compound, symmetry, system, method, remark, result
WNbSeS3, "Cm, #8", -, PET-MAD-S 1.6 (machine-learned potential), doubtful: it includes the strain energy of another functional's geometry, energy of mixing from NbWS4 and NbWSe4 in the Pm structure -9.463 meV/atom
Ge6Si6SeN15, R3, -, DFT-PBE, doubtful, largest spin moment on one atom 0.022 μB
Al6MoTi, "P4/mmm, #123", "substitutional Sc on the Ti site, doped at 1 in 4, biaxially strained by -1.2% in the (001) plane", PET-OMAD-S (machine-learned potential), -, substitution energy 0.34 eV
MoWTaTi, "Cmm2, #35", -, DFT-PBE, -, density of states within about 0.2 eV of the Fermi level 1.018 states/eV per atom; mean Fermi velocity 4.109 10⁵ m/s